Computed values

transition-state theory on HSE06-D3(BJ)//r2SCAN+rVV10 gives the reaction Mo(CO)2(NO)* + H2 → Mo(CO)(NO)(H2)* + CO on amorphous WO3 with 4.1 OH per nm² (a model of tungsten's native oxide), carrying the product of O-H* + Mo(MeCp)(CO)2(NO) → O-Mo(CO)2(NO)* + MeCpH (lateral cell area 1.46 nm², under 10 Pa of gas) (remark: not checked against measurements; an approximate top, which may be no true saddle; includes a rearrangement of the surface; one patch of a glass that a learned potential made; the precursor's own reaction is doubtful) a log10 of the net rate per site in s⁻¹, ignoring competing reactions (150 °C) of -9.6, a log10 of the net rate per site in s⁻¹, ignoring competing reactions (250 °C) of -6.7, a log10 of the net rate per site in s⁻¹, ignoring competing reactions (350 °C) of -4.8 and a log10 of the net rate per site in s⁻¹, ignoring competing reactions (450 °C) of -3.5.
transition-state theory on optB88-vdW//r2SCAN+rVV10 predicts that Si(NCO)4 adsorbed on a full inhibitor layer of aniline (bound by aniline → C6H6N* + ½ H2; 5.4 per nm²), less one molecule per cell, on clean (111) surface of copper (lateral cell area 1.48 nm², under 10 Pa of gas) (remark: not checked against measurements; with estimated vibrations) has a log10 of the equilibrium fractional coverage by the intact molecule, ignoring reactions (250 °C) of -8.8.
HSE06-D3(BJ)//r2SCAN+rVV10 gives the reaction O-[C3H9Si]* + MoCl5 → O-MoCl4* + [C3H9Si]Cl at a full inhibitor layer of (dimethylamino)trimethylsilane (bound by SiMe3(NMe2) + H* → SiC3H9* + C2H7N; 3.3 per nm²) on Si0.5Ge0.5(100) whose mixed Si-Ge dimers bear OH on Si and H on Ge, on alternating sides of the row (1.22 nm² supercell) (remark: not checked against measurements; one random arrangement of the alloy) a reaction energy (from the separated reactants to the separated products) of -0.80 eV.
r2SCAN+rVV10 predicts that the reaction Ru(acac)(CO)2* + H2 → RuH(CO)2* + Hacac on amorphous SiO2 with 4.1 OH per nm², carrying the product of O-H* + Ru(acac)2(CO)2 → O-Ru(acac)(CO)2* + Hacac (1.45 nm² supercell) (remark: one patch of a glass that a learned potential made; the precursor's own reaction is doubtful; the slab has a lower form) has a zero-point correction to the transition-state energy (relative to the separated reactants) of 0.11 eV.
RPBE//r2SCAN+rVV10 gives the reaction C6H6N* + NH3 → aniline + NH2* at a full inhibitor layer of aniline (bound by aniline → C6H6N* + ½ H2; 2.7 per nm²) on clean (110) surface of tungsten (1.48 nm² supercell) (remark: r2SCAN+rVV10 missed its lab check on layers' densities and losses) a transition-state energy (relative to the separated reactants) of 1.00 eV, a reaction energy (from the separated reactants to the adsorbed products) of 0.96 eV, a reaction energy (from the separated reactants to the separated products) of -0.38 eV and a desorption energy of the gaseous product of -1.34 eV.
HSE06-D3(BJ)//r2SCAN+rVV10 gives the reaction Ru(cymene)(chd·H)* + H2 → Ru(chd·H)(H2)* + cymene (with further changes of bonds) on Si(100)-(2×1), with one H on each dimer atom, carrying the product of Si-H* + Ru(cymene)(chd) → Si-Ru(cymene)(chd·H)* (1.18 nm² cell) (remark: not checked against measurements; a lower path may exist; the precursor's own reaction is doubtful) an activation barrier (from the adsorbed state) of 1.23 eV and a transition-state energy (relative to the separated reactants) of 1.14 eV.
r2SCAN+rVV10 gives HfCl4 adsorbed on a full inhibitor layer of aniline (bound by aniline → C6H6N* + ½ H2; 3.9 per nm²), less one molecule per cell, on Mo(110) + (2×1)-O(3-fold hollow) at θ = 1/2 (1.82 nm² supercell) (remark: it binds more strongly between the inhibitors) a shortest distance from the molecule's Cl to an inhibitor's H of 2.34 Å, a height of the precursor's Hf above the undisturbed layer's top heavy atom of 0.6 Å and a net Bader charge of the adsorbed molecule of -0.04 e.
r2SCAN+rVV10 gives the reaction Ru(acac)3 → C15H20O6Ru* + H* (by C-H scission; Ru(acac)3 = tris(acetylacetonato)ruthenium) at a full inhibitor layer of aniline (bound by aniline → C6H6N* + ½ H2; 1.9 per nm²) on clean (0001) surface of ruthenium (1.57 nm² supercell) a Bader charge of the reacting Ru atom at the transition state of 0.09 e, a Bader charge of the reacting C atom at the transition state of -0.10 e and a Bader charge of the reacting H atom at the transition state of -0.04 e.